First-principles data

## BFeMnO4 (Pnma, No. 62)
DFT-r2SCAN results
atomic volume: 9.6 Å3/atom

## MnSb2 (I212121)
r2SCAN+rVV10 results
atomic volume: 28.0 Å3/atom

## Gd2HSi2Zn (P4/mbm, No. 127)
DFT-r2SCAN results
atomic volume: 17.2 Å3/atom

## CuNi4Si2Zn (P4/mmm, No. 123)
DFT-r2SCAN results
atomic volume: 10.9 Å3/atom

## BaEuCd2 (Fm-3m)
DFT-r2SCAN results
atomic volume: 34.1 Å3/atom

## BeFe3Zr2 (P6_3/mmc, No. 194)
DFT-r2SCAN results
atomic volume: 14.1 Å3/atom

## AsMnNi (P-62m, No. 189)
DFT-PBE results
atomic volume: 13.3 Å3/atom

## Cs2CuVS4 (Fddd), no spin
DFT-PBE results
atomic volume: 30.8 Å3/atom

## Ca2GeO6Ti (R-3, No. 148)
DFT-HSE06 results
atomic volume: 10.7 Å3/atom

## Hf3O13Ta2Zn2 (P1, No. 1)
DFT-HSE06 results
atomic volume: 11.0 Å3/atom

## CuTe2Y (Pnma, No. 62)
DFT-r2SCAN results
atomic volume: 28.4 Å3/atom

## MoP4RuV2 (Pc, No. 7)
DFT-r2SCAN results
atomic volume: 13.6 Å3/atom

## Li4Ti3O8 (C2)
DFT-r2SCAN results
atomic volume: 9.5 Å3/atom

## Co2FeMn (P4/mmm, No. 123)
DFT-r2SCAN results
atomic volume: 11.5 Å3/atom

## KN2Ta (I-42d, No. 122)
DFT-r2SCAN results
atomic volume: 18.4 Å3/atom

## LiNa5 (P-62m, No. 189)
DFT-r2SCAN results
atomic volume: 35.0 Å3/atom